Simulation summary

[r2SCAN + spin-orbit coupling] HgCd3Te4 in I-42m, no. 121, conduction electrons (remark: The undoped crystal's own electrons and holes change the coefficient by 10 μV/K or more up to 10¹⁸ per cm³ at 900 K, and the second set's often at heavier doping and lower temperature too. Those values hang on the gap, and on giving electrons and holes the same relaxation time. r2SCAN usually makes a gap too narrow. HSE06 gives these bands a gap of 0.87 eV): thermoelectric power at room temperature and a carrier density of 1e+18 cm⁻³ = -151 uV/K, thermoelectric power at room temperature and a carrier density of 1e+19 cm⁻³ = -49 uV/K